Relaxed structures from a DFT study of Ag substituting for Ir at the Σ3 (112)[1-10] symmetric tilt grain boundary in CsCl-type IrAl

They can include metastable forms and reference structures, such as a clean host or a free molecule. Learned potentials proposed many of the starting structures, and made any amorphous part.

A periodic cell (1 Ag, 80 Al and 79 Ir atoms), relaxed in r2SCAN with the first 24 atoms held:
160
Lattice="8.4672 5.1851 0 -8.4672 5.1851 0 0 0 24.7844" pbc="T T T"
Ir -2.117 1.778 0
Ir 2.117 1.778 0
Al -6.35 4.373 0
Al -2.117 4.373 0
Al 2.117 4.373 0
Al 6.35 4.373 0
Ir -2.117 6.963 0
Ir 2.117 6.963 0
Al 0 0.901 1.334
Al -4.234 6.087 1.334
Al 0 6.087 1.334
Al 4.234 6.087 1.334
Ir -4.233 3.48 1.367
Ir 0 3.48 1.367
Ir 4.233 3.48 1.367
Ir 0 8.665 1.367
Al 0 0.901 23.45
Ir -4.233 3.48 23.418
Ir 0 3.48 23.418
Ir 4.233 3.48 23.418
Al -4.234 6.087 23.45
Al 0 6.087 23.45
Al 4.234 6.087 23.45
Ir 0 8.665 23.418
Al -2.116 2.599 2.493
Al 2.117 2.598 2.493
Ir -6.351 5.198 2.523
Ir -2.117 5.199 2.523
Ir 2.116 5.197 2.523
Ir 6.351 5.197 2.523
Al -2.117 7.783 2.494
Al 2.117 7.784 2.493
Al -4.234 4.326 3.742
Al 0 4.326 3.745
Al 4.233 4.327 3.743
Al -0.001 9.511 3.745
Ir 0.001 1.73 3.775
Ir -4.234 6.916 3.777
Ir -0.001 6.915 3.775
Ir 4.233 6.917 3.771
Ir -2.115 3.452 4.974
Ir 2.118 3.453 4.978
Al -6.35 6.042 4.966
Al -2.118 6.042 4.966
Al 2.117 6.043 4.964
Al 6.35 6.043 4.963
Ir -2.118 8.637 4.978
Ir 2.114 8.637 4.975
Al 0.004 2.58 6.193
Ir -4.233 5.168 6.184
Ir 0.001 5.176 6.192
Ir 4.234 5.178 6.186
Al -4.233 7.771 6.202
Al -0.004 7.765 6.193
Al 4.234 7.765 6.189
Ir 0 10.361 6.193
Ir -2.115 1.712 7.411
Ir 2.127 1.708 7.413
Al -6.354 4.307 7.426
Al -2.112 4.307 7.426
Al 2.124 4.309 7.426
Al 6.344 4.309 7.426
Ir -2.125 6.892 7.413
Ir 2.117 6.897 7.411
Al 0.006 0.834 8.646
Ir -4.232 3.432 8.603
Ir 0.008 3.429 8.599
Ir 4.234 3.442 8.638
Al -4.233 6.017 8.62
Al -0.003 6.018 8.646
Al 4.234 6.025 8.638
Ir -0.008 8.614 8.6
Al -2.109 2.574 9.894
Al 2.089 2.586 9.889
Ir -6.344 5.152 9.866
Ir -2.121 5.155 9.866
Ir 2.115 5.164 9.867
Ir 6.355 5.164 9.866
Al -2.089 7.772 9.89
Al 2.109 7.758 9.893
Ir 0.002 1.7 11.021
Al -4.236 4.21 11.038
Ir -0.002 6.885 11.021
Ir 4.234 6.868 11.021
Al -0.016 4.283 11.053
Al 4.234 4.306 11.067
Ag -4.234 6.861 11.057
Al 0.013 9.468 11.053
Ir -2.137 3.405 12.392
Ir 2.024 3.441 12.396
Al -6.391 5.998 12.43
Al -2.075 6.001 12.431
Al 2.112 6.002 12.4
Al 6.358 6.003 12.401
Ir -2.039 8.629 12.397
Ir 2.116 8.588 12.391
Al -4.235 4.303 13.713
Al -0.008 4.303 13.732
Al 4.234 4.251 13.727
Al 0.004 9.489 13.731
Ir -0.009 1.726 13.773
Ir -4.234 6.864 13.797
Ir 0.01 6.91 13.772
Ir 4.235 6.892 13.763
Al -2.124 2.593 14.894
Al 2.125 2.596 14.876
Ir -6.359 5.172 14.93
Ir -2.106 5.173 14.93
Ir 2.122 5.18 14.925
Ir 6.348 5.18 14.928
Al -2.124 7.781 14.876
Al 2.125 7.777 14.893
Al -0.004 0.861 16.145
Al -4.233 6.049 16.15
Al 0.006 6.046 16.144
Al 4.235 6.05 16.143
Ir -4.233 3.46 16.174
Ir 0.003 3.456 16.177
Ir 4.235 3.47 16.182
Ir -0.001 8.641 16.177
Ir -2.116 1.734 17.38
Ir 2.117 1.732 17.374
Al -6.353 4.326 17.364
Al -2.113 4.326 17.365
Al 2.119 4.329 17.362
Al 6.35 4.328 17.362
Ir -2.115 6.916 17.374
Ir 2.118 6.918 17.378
Ir -0.001 0.006 18.593
Al -4.233 2.6 18.592
Al 0.001 2.599 18.591
Al 4.234 2.601 18.59
Ir -4.233 5.192 18.593
Ir 0.002 5.191 18.593
Ir 4.234 5.195 18.599
Al 0 7.784 18.591
Ir -2.117 3.468 19.813
Ir 2.117 3.467 19.811
Al -6.351 6.056 19.819
Al -2.116 6.056 19.819
Al 2.118 6.057 19.822
Al 6.35 6.057 19.822
Ir -2.117 8.652 19.811
Ir 2.117 8.653 19.812
Ir 0 1.739 21.009
Al -4.234 4.336 21.042
Al 0 4.335 21.041
Al 4.233 4.336 21.042
Ir -4.234 6.924 21.009
Ir 0 6.925 21.009
Ir 4.234 6.926 21.012
Al 0 9.52 21.041
Al -2.116 2.604 22.292
Al 2.117 2.604 22.291
Ir -6.35 5.204 22.263
Ir -2.117 5.205 22.263
Ir 2.117 5.204 22.263
Ir 6.351 5.204 22.263
Al -2.117 7.789 22.292
Al 2.117 7.789 22.292

A periodic cell (1 Ag, 80 Al and 79 Ir atoms), relaxed in r2SCAN with the first 24 atoms held:
160
Lattice="8.4672 5.1851 0 -8.4672 5.1851 0 0 0 24.7844" pbc="T T T"
Ir -2.117 1.778 0
Ir 2.117 1.778 0
Al -6.35 4.373 0
Al -2.117 4.373 0
Al 2.117 4.373 0
Al 6.35 4.373 0
Ir -2.117 6.963 0
Ir 2.117 6.963 0
Al 0 0.901 1.334
Al -4.234 6.087 1.334
Al 0 6.087 1.334
Al 4.234 6.087 1.334
Ir -4.233 3.48 1.367
Ir 0 3.48 1.367
Ir 4.233 3.48 1.367
Ir 0 8.665 1.367
Al 0 0.901 23.45
Ir -4.233 3.48 23.418
Ir 0 3.48 23.418
Ir 4.233 3.48 23.418
Al -4.234 6.087 23.45
Al 0 6.087 23.45
Al 4.234 6.087 23.45
Ir 0 8.665 23.418
Al -2.116 2.602 2.49
Al 2.117 2.601 2.49
Ir -6.351 5.201 2.52
Ir -2.117 5.204 2.516
Ir 2.117 5.201 2.52
Ir 6.35 5.202 2.519
Al -2.117 7.787 2.49
Al 2.117 7.786 2.49
Al -4.233 4.332 3.74
Al 0 4.332 3.74
Al 4.233 4.332 3.741
Al 0 9.518 3.741
Ir 0.001 1.736 3.773
Ir -4.235 6.92 3.772
Ir 0.001 6.92 3.772
Ir 4.233 6.921 3.773
Ir -2.117 3.464 4.965
Ir 2.117 3.46 4.97
Al -6.35 6.049 4.961
Al -2.116 6.047 4.953
Al 2.118 6.049 4.961
Al 6.351 6.051 4.959
Ir -2.117 8.646 4.968
Ir 2.117 8.645 4.97
Ir 0 0 6.186
Al -4.233 2.592 6.19
Al 0.001 2.592 6.189
Ir -4.235 5.181 6.187
Ir 0.002 5.181 6.187
Ir 4.235 5.185 6.187
Al -4.234 7.776 6.184
Al 0.002 7.775 6.184
Ir -2.115 1.726 7.398
Ir 2.119 1.723 7.406
Al -6.349 4.317 7.416
Al -2.116 4.315 7.417
Al 2.118 4.317 7.416
Al 6.351 4.326 7.418
Ir -2.116 6.899 7.389
Ir 2.118 6.908 7.406
Al -0.007 0.852 8.638
Ir -4.231 3.444 8.609
Ir 0 3.445 8.609
Ir 4.242 3.449 8.588
Al -4.23 6.034 8.634
Al -0.001 6.034 8.635
Al 4.243 6.037 8.638
Ir -0.006 8.633 8.589
Ir -6.346 5.16 9.848
Ir 2.115 5.161 9.849
Al -2.117 7.751 9.84
Al -2.116 2.572 9.892
Al 2.119 2.575 9.892
Ir 6.352 5.149 9.893
Ir -2.115 5.157 9.859
Al 2.117 7.76 9.893
Ir 0.008 1.696 11.021
Al 4.175 4.286 11.007
Ir -4.217 6.904 10.987
Ir -0.016 6.905 10.989
Ir 4.228 6.879 11.02
Al 0.059 9.474 11.007
Al -4.238 4.287 11.055
Al 0.003 4.288 11.055
Ir -2.124 3.414 12.393
Ir 2.108 3.429 12.392
Al -6.306 6.015 12.393
Al -2.117 5.958 12.393
Al 2.076 6.015 12.393
Al 6.353 6.061 12.393
Ag -2.118 8.576 12.393
Ir 2.107 8.613 12.392
Al -4.237 4.287 13.731
Al 0.003 4.288 13.731
Ir 0.01 1.696 13.765
Al 4.174 4.286 13.779
Ir -4.215 6.903 13.798
Ir -0.015 6.905 13.797
Ir 4.229 6.879 13.765
Al 0.06 9.474 13.78
Al -2.115 2.573 14.894
Al 2.12 2.575 14.894
Ir 6.352 5.149 14.893
Ir -6.345 5.161 14.938
Ir -2.114 5.157 14.927
Ir 2.115 5.161 14.937
Al -2.116 7.752 14.946
Al 2.117 7.76 14.893
Al -0.006 0.853 16.147
Al 4.244 6.038 16.148
Ir -4.23 3.445 16.176
Ir 0.001 3.445 16.177
Ir 4.242 3.45 16.197
Al -4.229 6.035 16.151
Al 0 6.035 16.151
Ir -0.005 8.634 16.197
Ir -2.115 1.726 17.387
Ir 2.119 1.723 17.379
Al -6.349 4.317 17.369
Al -2.115 4.315 17.368
Al 2.118 4.317 17.369
Al 6.352 4.326 17.368
Ir -2.115 6.899 17.396
Ir 2.118 6.908 17.38
Ir 0.001 0 18.599
Al -4.232 2.592 18.596
Al 0.001 2.592 18.596
Ir -4.234 5.181 18.598
Ir 0.003 5.181 18.599
Ir 4.235 5.186 18.599
Al -4.234 7.776 18.601
Al 0.002 7.776 18.601
Ir -2.116 3.463 19.82
Ir 2.117 3.46 19.815
Al -6.35 6.049 19.824
Al -2.116 6.047 19.832
Al 2.118 6.049 19.824
Al 6.351 6.051 19.826
Ir -2.116 8.646 19.817
Ir 2.117 8.646 19.815
Ir 0.001 1.735 21.012
Al -4.233 4.331 21.044
Al 0 4.331 21.044
Al 4.233 4.332 21.044
Ir -4.234 6.92 21.013
Ir 0.001 6.92 21.013
Ir 4.234 6.921 21.012
Al 0 9.517 21.043
Al -2.116 2.602 22.294
Al 2.117 2.601 22.294
Ir -6.35 5.201 22.265
Ir -2.117 5.203 22.268
Ir 2.117 5.201 22.265
Ir 6.35 5.202 22.265
Al -2.117 7.787 22.295
Al 2.117 7.786 22.294

A periodic cell (1 Ag, 80 Al and 79 Ir atoms), relaxed in r2SCAN with the first 24 atoms held:
160
Lattice="8.4672 5.1851 0 -8.4672 5.1851 0 0 0 24.7844" pbc="T T T"
Ir -2.117 1.778 0
Ir 2.117 1.778 0
Al -6.35 4.373 0
Al -2.117 4.373 0
Al 2.117 4.373 0
Al 6.35 4.373 0
Ir -2.117 6.963 0
Ir 2.117 6.963 0
Al 0 0.901 1.334
Al -4.234 6.087 1.334
Al 0 6.087 1.334
Al 4.234 6.087 1.334
Ir -4.233 3.48 1.367
Ir 0 3.48 1.367
Ir 4.233 3.48 1.367
Ir 0 8.665 1.367
Al 0 0.901 23.45
Ir -4.233 3.48 23.418
Ir 0 3.48 23.418
Ir 4.233 3.48 23.418
Al -4.234 6.087 23.45
Al 0 6.087 23.45
Al 4.234 6.087 23.45
Ir 0 8.665 23.418
Al -2.116 2.604 2.491
Al 2.116 2.6 2.494
Ir -6.352 5.2 2.522
Ir -2.117 5.21 2.508
Ir 2.118 5.2 2.522
Ir 6.349 5.202 2.522
Al -2.117 7.787 2.493
Al 2.117 7.785 2.494
Al -4.233 4.334 3.742
Al -0.001 4.334 3.741
Al 4.234 4.329 3.747
Al -0.002 9.514 3.747
Ir -0.001 1.734 3.774
Ir -4.238 6.919 3.776
Ir 0.004 6.919 3.776
Ir 4.234 6.919 3.775
Ir -2.117 3.479 4.948
Ir 2.114 3.458 4.975
Al -6.356 6.045 4.966
Al 2.122 6.045 4.966
Al -2.117 6.051 4.96
Al 6.35 6.056 4.965
Ir -2.117 8.639 4.97
Ir 2.119 8.643 4.974
Al -4.223 2.591 6.19
Al -0.01 2.591 6.19
Ir -4.234 5.183 6.195
Ir 0.001 5.183 6.194
Ir 4.241 5.174 6.193
Al -4.239 7.772 6.199
Al 0.005 7.772 6.199
Ir -0.008 10.358 6.192
Ir -2.117 1.736 7.394
Ir 2.099 1.708 7.402
Al -6.353 4.308 7.425
Al -2.117 4.318 7.415
Al 2.119 4.308 7.425
Al 6.35 4.318 7.418
Ir -2.116 6.907 7.41
Ir 2.135 6.894 7.402
Al 0.004 0.859 8.643
Ir 4.225 3.438 8.615
Ir -4.232 3.451 8.616
Ir 0 3.452 8.615
Al -4.242 6.039 8.641
Al 0.009 6.04 8.642
Al 4.23 6.043 8.642
Ir 0.008 8.625 8.615
Al -2.116 2.602 9.896
Al 2.117 2.586 9.897
Ir -6.351 5.169 9.869
Ir -2.116 5.169 9.868
Ir 2.119 5.171 9.869
Ag 6.35 5.151 9.947
Al -2.117 7.73 9.898
Al 2.116 7.771 9.898
Ir 0.019 1.731 11.033
Ir -4.237 6.892 11.026
Ir 0.003 6.892 11.027
Ir 4.216 6.915 11.033
Al -4.242 4.292 11.063
Al 0.006 4.292 11.063
Al 4.198 4.276 11.089
Al 0.033 9.462 11.09
Ir -2.126 3.41 12.4
Ir 2.146 3.425 12.419
Al -6.348 6.009 12.401
Al -2.117 5.997 12.398
Al 2.115 6.008 12.401
Ir -2.12 8.588 12.446
Ir 2.077 8.609 12.42
Al 6.353 6.005 12.462
Al -4.242 4.285 13.731
Al 0.008 4.285 13.731
Al 4.243 4.285 13.74
Al -0.011 9.47 13.741
Ir 0.001 1.709 13.765
Ir -4.232 6.886 13.77
Ir 0 6.887 13.77
Ir 4.234 6.893 13.765
Al -2.116 2.586 14.894
Al 2.121 2.585 14.895
Ir -6.356 5.171 14.929
Ir -2.115 5.163 14.922
Ir 2.123 5.172 14.929
Ir 6.352 5.169 14.939
Al -2.116 7.761 14.905
Al 2.115 7.769 14.895
Al 0.003 0.854 16.148
Al -4.234 6.036 16.143
Al 0.003 6.036 16.143
Al 4.232 6.039 16.148
Ir -4.234 3.448 16.175
Ir 0.003 3.448 16.175
Ir 4.237 3.447 16.181
Ir -0.001 8.632 16.182
Ir -2.116 1.723 17.377
Ir 2.118 1.724 17.378
Al -6.351 4.32 17.365
Al -2.116 4.318 17.363
Al 2.118 4.32 17.365
Al 6.351 4.316 17.372
Ir -2.116 6.904 17.378
Ir 2.118 6.91 17.379
Al -4.233 2.592 18.593
Al 0.001 2.592 18.593
Ir -8.467 5.184 18.596
Ir -4.234 5.183 18.593
Ir 0.001 5.183 18.593
Ir 4.234 5.184 18.595
Al -4.233 7.776 18.595
Al 0 7.776 18.595
Ir -2.117 3.46 19.81
Ir 2.117 3.46 19.811
Al -6.35 6.05 19.823
Al -2.117 6.048 19.823
Al 2.117 6.049 19.823
Al 6.351 6.049 19.823
Ir -2.117 8.644 19.813
Ir 2.116 8.646 19.812
Ir 0 1.735 21.01
Al -4.234 4.331 21.041
Al 0 4.331 21.042
Al 4.233 4.331 21.042
Ir -4.233 6.919 21.01
Ir 0 6.919 21.01
Ir 4.234 6.92 21.01
Al 0 9.516 21.043
Al -2.117 2.601 22.293
Al 2.117 2.601 22.293
Ir -6.35 5.201 22.263
Ir -2.117 5.2 22.262
Ir 2.117 5.201 22.263
Ir 6.35 5.201 22.263
Al -2.117 7.785 22.294
Al 2.117 7.786 22.293

A slab (1 Ag, 80 Al and 79 Ir atoms), relaxed in r2SCAN with the first 24 atoms held:
160
Lattice="8.4672 5.1851 0 -8.4672 5.1851 0 0 0 36.31" pbc="T T F"
Al -0.002 0.932 17.431
Ir -4.236 3.514 17.407
Ir -0.002 3.514 17.407
Ir 4.231 3.514 17.407
Al -4.236 6.117 17.431
Al -0.002 6.117 17.431
Al 4.231 6.117 17.431
Ir -0.002 8.699 17.407
Ir -2.119 1.817 18.763
Ir 2.114 1.817 18.763
Al -6.353 4.407 18.77
Al -2.119 4.407 18.77
Al 2.114 4.407 18.77
Al 6.348 4.407 18.77
Ir -2.119 7.002 18.763
Ir 2.114 7.002 18.763
Al -0.002 0.924 20.101
Ir -4.236 3.503 20.126
Ir -0.002 3.503 20.126
Ir 4.231 3.503 20.126
Al -4.236 6.109 20.101
Al -0.002 6.109 20.101
Al 4.231 6.109 20.101
Ir -0.002 8.688 20.126
Ag -4.236 7.654 5.094
Al -6.384 5.961 6.484
Al -2.087 5.962 6.484
Al 2.123 5.968 6.487
Al 6.341 5.967 6.488
Ir -2.124 3.376 6.648
Ir 2.115 3.365 6.633
Ir -2.12 8.551 6.634
Ir 2.119 8.561 6.648
Al -4.237 4.285 7.519
Al -0.006 4.307 7.496
Al 4.23 4.315 7.515
Al 0 9.492 7.494
Ir -0.004 1.667 7.681
Ir -4.236 6.826 7.729
Ir 4.231 6.84 7.68
Ir 0.001 6.853 7.681
Al -2.124 2.576 8.921
Al 2.108 2.573 8.924
Al -2.116 7.758 8.924
Al 2.116 7.761 8.922
Ir -6.354 5.173 8.961
Ir -2.123 5.174 8.961
Ir 2.108 5.167 8.956
Ir 6.35 5.168 8.957
Al -0.005 0.876 10.071
Ir 4.228 3.47 10.148
Al -4.238 6.05 10.104
Al -0.003 6.061 10.071
Al 4.23 6.059 10.07
Ir -4.238 3.475 10.158
Ir -0.008 3.476 10.153
Ir -0.002 8.66 10.153
Al -6.355 4.333 11.349
Al -2.12 4.333 11.349
Al 2.112 4.333 11.346
Al 6.347 4.333 11.346
Ir -2.122 1.737 11.37
Ir 2.11 1.739 11.373
Ir -2.119 6.924 11.373
Ir 2.113 6.922 11.37
Ir -0.005 0.03 12.586
Al -4.237 2.618 12.555
Al -0.006 2.621 12.553
Al 4.23 2.62 12.553
Ir -4.238 5.214 12.594
Ir -0.004 5.215 12.586
Ir 4.229 5.213 12.583
Al -0.002 7.806 12.553
Ir -2.121 3.487 13.799
Ir 2.113 3.487 13.797
Al -6.355 6.077 13.804
Al -2.119 6.077 13.804
Al 2.113 6.076 13.802
Al 6.346 6.076 13.802
Ir -2.121 8.672 13.797
Ir 2.113 8.672 13.799
Ir -0.004 1.77 14.999
Al -4.237 4.362 15.021
Al -0.003 4.363 15.018
Al 4.23 4.362 15.017
Ir -4.237 6.956 15
Ir -0.003 6.955 14.999
Ir 4.23 6.953 14.998
Al -0.004 9.548 15.018
Ir -6.354 5.231 16.249
Ir -2.119 5.231 16.249
Ir 2.114 5.231 16.248
Ir 6.347 5.231 16.248
Al -2.12 2.633 16.273
Al 2.114 2.633 16.272
Al -2.119 7.818 16.272
Al 2.114 7.818 16.272
Al -2.119 2.626 21.268
Al 2.115 2.626 21.27
Ir -6.352 5.226 21.28
Ir -2.121 5.226 21.278
Ir 2.114 5.227 21.28
Ir 6.348 5.226 21.28
Al -2.12 7.811 21.27
Al 2.114 7.811 21.268
Ir -0.001 1.753 22.532
Al -0.002 4.348 22.511
Al -4.237 4.354 22.522
Al 4.23 4.351 22.513
Ir -4.237 6.942 22.535
Ir -0.007 6.938 22.532
Ir 4.23 6.942 22.528
Al -0.004 9.533 22.511
Ir -2.119 3.481 23.723
Ir 2.116 3.485 23.728
Al -6.348 6.066 23.747
Al -2.126 6.066 23.746
Al 2.113 6.069 23.747
Al 6.347 6.069 23.747
Ir -2.125 8.67 23.729
Ir 2.11 8.666 23.724
Ir -0.002 0.001 24.939
Ir -0.008 5.186 24.939
Ir 4.229 5.188 24.947
Al -4.237 2.603 24.957
Al 0.004 2.595 24.964
Al 4.229 2.602 24.981
Ir -4.238 5.193 24.954
Al -0.011 7.779 24.964
Ir -2.12 1.736 26.163
Ir 2.127 1.734 26.156
Al -6.349 4.327 26.226
Al -2.125 4.327 26.225
Al 2.124 4.326 26.236
Al 6.336 4.325 26.236
Ir -2.136 6.919 26.156
Ir 2.113 6.921 26.162
Ir -4.238 3.445 27.327
Ir 0.001 3.436 27.336
Ir -0.01 8.62 27.336
Al -0.01 0.84 27.368
Ir 4.23 3.395 27.423
Al 0.002 6.026 27.367
Al 4.229 6.046 27.394
Al -4.236 6.06 27.563
Ir -6.339 5.127 28.61
Ir -2.132 5.128 28.61
Ir 2.105 5.081 28.648
Ir 6.355 5.078 28.645
Al 2.135 2.514 28.736
Al -2.144 7.697 28.736
Al -2.101 2.561 28.796
Al 2.096 7.748 28.797
Ir 0.02 1.626 29.635
Ir -0.024 6.811 29.635
Al -4.235 4.316 29.72
Al 4.23 4.477 29.729
Ir 4.232 6.936 29.661
Al -0.016 4.214 29.813
Al 0.01 9.399 29.811

A slab (80 Al and 80 Ir atoms), relaxed in r2SCAN with the first 24 atoms held:
160
Lattice="8.4672 5.1851 0 -8.4672 5.1851 0 0 0 36.31" pbc="T T F"
Al -0.002 0.932 17.431
Ir -4.236 3.514 17.407
Ir -0.002 3.514 17.407
Ir 4.231 3.514 17.407
Al -4.236 6.117 17.431
Al -0.002 6.117 17.431
Al 4.231 6.117 17.431
Ir -0.002 8.699 17.407
Ir -2.119 1.817 18.763
Ir 2.114 1.817 18.763
Al -6.353 4.407 18.77
Al -2.119 4.407 18.77
Al 2.114 4.407 18.77
Al 6.348 4.407 18.77
Ir -2.119 7.002 18.763
Ir 2.114 7.002 18.763
Al -0.002 0.924 20.101
Ir -4.236 3.503 20.126
Ir -0.002 3.503 20.126
Ir 4.231 3.503 20.126
Al -4.236 6.109 20.101
Al -0.002 6.109 20.101
Al 4.231 6.109 20.101
Ir -0.002 8.688 20.126
Ir -4.238 7.248 5.376
Al -6.305 5.938 6.383
Al -2.17 5.938 6.381
Al 2.125 5.982 6.498
Al 6.335 5.982 6.496
Ir 2.223 3.333 6.612
Ir -2.149 3.391 6.639
Ir -2.233 8.519 6.612
Ir 2.138 8.577 6.641
Al 0.007 4.295 7.424
Al -0.019 9.48 7.422
Ir 0.015 1.662 7.649
Al -4.239 4.31 7.56
Al 4.228 4.382 7.567
Ir -0.023 6.848 7.649
Ir 4.23 6.853 7.697
Ir -4.236 6.94 7.852
Al -2.106 2.585 8.907
Al 2.077 2.585 8.936
Ir 2.087 5.167 8.946
Ir 6.369 5.167 8.947
Al -2.086 7.771 8.936
Al 2.096 7.769 8.908
Ir -6.349 5.19 8.951
Ir -2.131 5.191 8.951
Al 0.001 0.885 10.057
Ir -0.012 3.482 10.145
Al 4.229 6.049 10.075
Al -0.011 6.069 10.057
Ir 0.001 8.668 10.145
Ir -4.239 3.465 10.151
Ir 4.228 3.459 10.178
Al -4.239 6.026 10.16
Al -6.353 4.335 11.34
Al -2.123 4.335 11.34
Al 2.11 4.338 11.346
Al 6.347 4.338 11.346
Ir -2.119 1.739 11.36
Ir 2.101 1.742 11.383
Ir -2.112 6.927 11.383
Ir 2.109 6.924 11.361
Ir -0.005 0.031 12.581
Al -4.238 2.615 12.552
Al -0.011 2.624 12.551
Al 4.229 2.62 12.568
Ir -4.239 5.211 12.6
Ir -0.005 5.216 12.58
Ir 4.229 5.214 12.577
Al 0.002 7.809 12.55
Ir -2.121 3.488 13.795
Ir 2.11 3.488 13.798
Al -6.358 6.076 13.807
Al -2.117 6.076 13.807
Al 2.112 6.078 13.797
Al 6.346 6.078 13.797
Ir -2.119 8.674 13.798
Ir 2.113 8.673 13.795
Ir -0.005 1.77 14.997
Al -4.237 4.359 15.026
Al -0.005 4.363 15.016
Al 4.23 4.363 15.017
Ir -4.237 6.955 15.002
Ir -0.002 6.956 14.997
Ir 4.23 6.952 14.994
Al -0.003 9.549 15.016
Ir -6.354 5.231 16.248
Ir -2.119 5.231 16.249
Ir 2.114 5.231 16.246
Ir 6.348 5.231 16.247
Al -2.12 2.633 16.271
Al 2.113 2.634 16.272
Al -2.119 7.819 16.272
Al 2.114 7.817 16.271
Al -2.119 2.625 21.268
Al 2.115 2.625 21.27
Ir -6.352 5.225 21.281
Ir -2.121 5.226 21.278
Ir 2.114 5.226 21.28
Ir 6.347 5.225 21.28
Al -2.12 7.81 21.27
Al 2.114 7.81 21.268
Ir -0.001 1.752 22.532
Al -0.003 4.347 22.511
Al -4.237 4.352 22.523
Al 4.23 4.35 22.513
Ir -4.237 6.941 22.535
Ir -0.006 6.937 22.532
Ir 4.23 6.94 22.529
Al -0.004 9.532 22.511
Ir -2.119 3.48 23.723
Ir 2.116 3.484 23.728
Al -6.348 6.065 23.747
Al -2.126 6.065 23.747
Al 2.113 6.067 23.747
Al 6.347 6.067 23.747
Ir -2.125 8.669 23.729
Ir 2.11 8.664 23.724
Ir -0.008 5.184 24.939
Ir 4.229 5.186 24.948
Ir 8.465 5.184 24.94
Al -4.237 2.601 24.957
Al 0.004 2.593 24.964
Al 4.229 2.6 24.982
Ir -4.238 5.191 24.954
Al -0.011 7.777 24.964
Ir -2.12 1.733 26.163
Ir 2.127 1.732 26.156
Al -6.349 4.324 26.226
Al -2.125 4.324 26.226
Al 2.124 4.323 26.237
Al 6.336 4.323 26.237
Ir -2.137 6.917 26.157
Ir 2.113 6.918 26.162
Ir -4.238 3.443 27.328
Ir 0.001 3.433 27.337
Ir -0.01 8.618 27.337
Al -0.01 0.838 27.369
Ir 4.229 3.392 27.425
Al 0.002 6.023 27.367
Al 4.229 6.043 27.395
Al -4.236 6.057 27.564
Ir -6.339 5.124 28.61
Ir -2.132 5.125 28.611
Ir 2.105 5.078 28.649
Ir 6.355 5.075 28.647
Al 2.136 2.511 28.737
Al -2.144 7.694 28.737
Al -2.101 2.558 28.797
Al 2.096 7.745 28.799
Ir 0.02 1.624 29.636
Ir -0.024 6.809 29.636
Al -4.235 4.313 29.721
Al 4.23 4.474 29.73
Ir 4.232 6.933 29.662
Al -0.016 4.212 29.814
Al 0.01 9.397 29.812
